Simulation summary

Compound	Symmetry	Theory	Result
VWMo2Si8	No. 123	HSE06	elastic constant C33 530.9 GPa; elastic constant C44 220.5 GPa; Poisson's ratio (Hill average) 0.165; longitudinal speed of sound in a polycrystal 8.337 km/s; transverse speed of sound in a polycrystal 5.280 km/s; elastic Debye temperature 734.0 K
Mg2Zn3O5	No. 160	PBEsol	elastic constant C33 218.9 GPa; elastic constant C44 36.88 GPa; Poisson's ratio (Hill average) 0.357; longitudinal speed of sound in a polycrystal 6.468 km/s; transverse speed of sound in a polycrystal 3.052 km/s; elastic Debye temperature 448.7 K
BaSc2As2	No. 139	PBEsol	elastic constant C33 64.00 GPa; elastic constant C44 23.23 GPa; Drude plasma energy (mean over directions) 2.880 eV; Drude plasma energy (in the basal plane) 2.615 eV; Drude plasma energy (along c) 3.348 eV; resistivity times mean free path, ρλ (mean over directions) 17.52 10⁻¹⁶ Ω m²
NbRu2Mo5	No. 139	PBEsol	elastic constant C33 357.7 GPa; elastic constant C44 101.9 GPa; Poisson's ratio (Hill average) 0.354; longitudinal speed of sound in a polycrystal 6.090 km/s; transverse speed of sound in a polycrystal 2.895 km/s; elastic Debye temperature 392.1 K
Li3GaI4	I4/mmm	LDA	elastic constant C33 55.98 GPa; elastic constant C44 11.17 GPa; highest zone-centre vibration of the computed cell 268.2 cm⁻¹; Poisson's ratio (Hill average) 0.255; longitudinal speed of sound in a polycrystal 3.094 km/s; transverse speed of sound in a polycrystal 1.774 km/s
CdPt5Sb	No. 123	HSE06	elastic constant C33 251.3 GPa; elastic constant C44 79.92 GPa; Poisson's ratio (Hill average) 0.354; longitudinal speed of sound in a polycrystal 4.085 km/s; transverse speed of sound in a polycrystal 1.943 km/s; elastic Debye temperature 251.5 K
CrP2 (chromium diphosphide)	No. 194	PBEsol	elastic constant C33 485.4 GPa; elastic constant C44 101.2 GPa; Poisson's ratio (Hill average) 0.288; longitudinal speed of sound in a polycrystal 7.473 km/s; transverse speed of sound in a polycrystal 4.075 km/s; elastic Debye temperature 561.1 K
Y2ZnAl3	No. 156	PBEsol	elastic constant C33 110.9 GPa; elastic constant C44 76.78 GPa; Drude plasma energy (mean over directions) 3.357 eV; Drude plasma energy (in the basal plane) 3.725 eV; Drude plasma energy (along c) 2.457 eV; resistivity times mean free path, ρλ (mean over directions) 21.16 10⁻¹⁶ Ω m²
MoTi5C4Si2	P3m1	PBEsol	elastic constant C33 378.5 GPa; elastic constant C44 180.3 GPa; Poisson's ratio (Hill average) 0.211; longitudinal speed of sound in a polycrystal 8.878 km/s; transverse speed of sound in a polycrystal 5.371 km/s; elastic Debye temperature 779.2 K
Ta3Pt4	I4/mmm	PBEsol	elastic constant C33 420.5 GPa; elastic constant C44 125.2 GPa; Poisson's ratio (Hill average) 0.354
BaPdAlSi2	I4mm	HSE06	elastic constant C33 127.2 GPa; elastic constant C44 53.37 GPa; Poisson's ratio (Hill average) 0.247; longitudinal speed of sound in a polycrystal 5.117 km/s; transverse speed of sound in a polycrystal 2.964 km/s; elastic Debye temperature 357.4 K
TiNb3C2P2	No. 156	HSE06	elastic constant C33 433.4 GPa; elastic constant C44 215.2 GPa; Poisson's ratio (Hill average) 0.222; longitudinal speed of sound in a polycrystal 8.356 km/s; transverse speed of sound in a polycrystal 4.996 km/s; elastic Debye temperature 698.1 K
RuNi2Al3	No. 123	PBEsol	elastic constant C33 322.6 GPa; elastic constant C44 116.3 GPa; Poisson's ratio (Hill average) 0.266; longitudinal speed of sound in a polycrystal 6.892 km/s; transverse speed of sound in a polycrystal 3.890 km/s; elastic Debye temperature 558.2 K
HfNbSe2Te2	No. 164	HSE06+D3(BJ)	elastic constant C33 75.92 GPa; elastic constant C44 33.47 GPa; Poisson's ratio (Hill average) 0.196
MgZnRh2N2	P4/mmm	PBEsol	elastic constant C33 650.0 GPa; elastic constant C44 47.18 GPa; Poisson's ratio (Hill average) 0.329; longitudinal speed of sound in a polycrystal 5.873 km/s; transverse speed of sound in a polycrystal 2.965 km/s; elastic Debye temperature 434.7 K
Na2TeO4	I-42m	PBEsol	elastic constant C33 20.68 GPa; elastic constant C44 5.88 GPa; Poisson's ratio (Hill average) 0.384; longitudinal speed of sound in a polycrystal 3.227 km/s; transverse speed of sound in a polycrystal 1.401 km/s; elastic Debye temperature 175.5 K